Mg3RuRh2Sn3 in P-62m, neutral interstitial magnesium (Mg_i), 27-atom cell | HISS | average DOS within approximately ±0.4 eV of the Fermi level: 0.293 states/eV per atom
La4Zn3Ga in R-3m | DFT-PBEsol | average DOS within approximately ±0.2 eV of the Fermi level: 1.010 states/eV per atom | Hill-averaged shear modulus GH: 27.30 GPa | VRH Young's modulus: 70.06 GPa | elastic constant C11: 98.60 GPa | elastic constant C12: 35.39 GPa | elastic constant C13: 27.72 GPa